First-principles data

MoCr (space group No. 227), (110) surface plane, film thickness 8.5 Å
functional: r2SCAN meta-GGA
work function: 4.7 eV